Simulation summary

formula; symmetry; case; theory; result
CuAg₂Al; I4/mmm; -; PET-MAD-S 1.6 (machine-learned potential); energy of formation -0.01 eV/atom
BVO₄; I4₁/amd; -; DSH; computed band gap 2.62 eV
La₃YS₈; P1; -; PET-OMat-S (machine-learned potential); lowest optical phonon at the zone centre (negative if imaginary) 56.43 cm⁻¹
LaPd₂GeSi; I4mm; constrained to the LaCu₂GeSi lattice; r²SCAN; lowest optical phonon at the zone centre (negative if imaginary) 108.7 cm⁻¹
NiPtCu₈; P4/m; biaxially strained by +1.6% in the (001) plane; r2SCAN+rVV10+SOC; volume 11.7 Å³/atom
YAu₃Ge; P4mm; -; HSE06; lowest optical phonon at the zone centre (negative if imaginary) 52.45 cm⁻¹
V₂Mo; I4/mmm; -; GGA-PBEsol; "density of states within about 0.2 eV of the Fermi level 1.149 states/eV per atom; mean Fermi velocity 4.148 10⁵ m/s; Drude plasma energy (mean over directions) 7.243 eV; Drude plasma energy (in the basal plane) 7.450 eV; Drude plasma energy (along c) 6.809 eV; resistivity times mean free path, ρλ (mean over directions) 4.987 10⁻¹⁶ Ω m²"
CsNa₂BiBr₆; R3; biaxially strained by -1.2% in the (0001) plane; HSE06+BSE; "binding energy of the lowest direct exciton 1.200 eV; energy of the lowest bright exciton 3.379 eV; refractive index at 589 nm with excitons 2.149"
LiHg₂TlSe₃S; Cm; -; GGA-PBEsol; bulk modulus 39 GPa
Y₃As₂Bi; P3̄m1; -; r²SCAN; lowest optical phonon at the zone centre (negative if imaginary) 82.88 cm⁻¹
ordered ZnAl₀.₅Ga₁.₅O₄; R3̄m; -; r2SCAN+D3(BJ)-ATM; computed smallest direct gap 3.725 eV
ordered GeS₁.₅Se₀.₅; Pm; constrained to the Hf₂S₃Se lattice; OFR2; computed smallest direct gap 0.519 eV
ordered CdS₀.₂Se₀.₂Te₀.₆; R3m; -; HISS; volume 31.4 Å³/atom
BaAgAl₃; I4mm; constrained to the BaAgGa₃ lattice; GGA-PBEsol; "mean distance to the nearest neighbour 2.775 Å; mean distance from the Al site to its first shell of neighbours 2.682 Å"
Ba₂CoGa; R3m; -; PET-OMat-S (machine-learned potential); lowest optical phonon at the zone centre (negative if imaginary) 42.06 cm⁻¹
ScBi₃Se₄Te₂; Cm; -; HSEsol+SOC; computed band gap 0.53 eV